Computed values

According to PBEsol, Si diffusion along the coincidence interface of Cu(111) with Si-terminated 3C-SiC(111) (coincidence-site match of 13:9 surface cells, θ = 13.9°, SiC strain -1.4%, -1.4%) (remark: the same calculation in r2SCAN missed its lab check; an idealized interface; may depend on the cell's width) has a silicon interstitial or interstitialcy migration barrier in the [1̄01] direction of 0.97 eV and a silicon interstitial or interstitialcy migration barrier in the [12̄1] direction of 0.97 eV.